AuCuSn$_8$ (space group C222), under uniaxial strain of +0.5% in the [010] direction by PBE+D3(BJ) → mean atomic volume 25 Å³/atom
As$_2$In$_2$Sr (space group P6$_3$/mmc), under uniaxial strain of -3.6% in the [11-20] direction by MACE-MPA-0 (machine-learned potential) → mean atomic volume 29 Å³/atom